r2SCAN meta-GGA gives RuY7O12 [P-1] (far pair) a shortest distance between the two Ru atoms of 5.246 Å.